{"formula": "Br2CoCrS2", "sg": "Pmm2", "case": "freestanding sheet, layer count 1", "xc": "rev-vdW-DF2", "mean NN distance [Å]": 2.346, "out-of-plane distance between the outermost atoms [Å]": 5.543, "unit-cell parameter a [Å]": 3.438, "length of lattice vector b [Å]": 4.557}
{"formula": "HfZrTi2Si8", "sg": "Cm", "case": "Nb substituting for Ti, 1 in 4", "xc": "r2SCAN meta-GGA", "ΔE_sub [eV]": 0.46}
{"formula": "Ge2PdPt (100)", "sg": "Pmn2_1", "case": "7.3-Å-thick slab", "xc": "GGA-PBEsol", "mean NN distance [Å]": 2.461, "slab thickness between the outermost nuclei [Å]": 5.566, "smallest interatomic separation [Å]": 2.428}
{"formula": "Ti9WGe6", "sg": "Amm2", "xc": "GGA-PBE", "unit-cell parameter a [Å]": 5.185, "length of lattice vector b [Å]": 12.92, "cell parameter along the c axis [Å]": 7.675}
{"formula": "WMoSi2", "sg": "P-3m1", "case": "(10-10) surface, 10.7 Å film", "xc": "r²SCAN+rVV10", "vacuum work function [eV]": 4.70}
{"formula": "rock-salt LiBr", "sg": "Fm-3m", "case": "(001) surface, 8.3 Å film", "xc": "PET-OMat-S (machine-learned potential)", "γ_surf [J/m²]": 0.10}
{"formula": "ordered Si0.5Ge0.5", "sg": "Pmm2", "case": "As_Ge (next to 4 Si), site fraction 1/16", "xc": "GGA-PBE", "unit-cell parameter a [Å]": 3.958, "length of lattice vector b [Å]": 7.951, "cell parameter along the c axis [Å]": 5.619, "average bond length at the dopant site (4 nearest neighbors) [Å]": 2.474, "ΔV_atom/V_atom [%]": 0.068}
{"formula": "TaSe2", "sg": "P63/mmc", "case": "sheet, 2 layers", "xc": "optB88-vdW", "cleaving energy [J/m²]": 0.42}
{"formula": "Ge2Mo (001)", "sg": "Pnma", "case": "8.5-Å-thick slab", "xc": "DFT-LDA", "DOS near EF (about ±0.2 eV) [states/eV per atom]": 0.486}
{"formula": "CGe3", "sg": "P-4m2", "xc": "GFN1-xTB (tight binding)", "DOS near EF (about ±0.4 eV) [states/eV per atom]": 0.085, "highest zone-center phonon frequency of the computed cell [cm-1]": 440.4, "enthalpy of mixing ΔH_mix with respect to pure Fd-3m germanium and Fd-3m carbon [meV/atom]": 782.8}
{"formula": "AlGa2O6Sc", "sg": "Cm", "xc": "DFT-LDA", "volume per atom [Å^3/atom]": 10.4}
{"formula": "CNZr3", "sg": "R-3", "xc": "GGA-PBEsol", "DOS near EF (about ±0.4 eV) [states/eV per atom]": 0.600}